cubic Si (elemental silicon) (Fd-3m), in compression along [110], other stresses relaxed by r²SCAN => shortest Si–Si bond length at peak stress among bonds present in the unstrained crystal 2.28 Å, length of the longest original Si–Si bond at the stress maximum 2.33 Å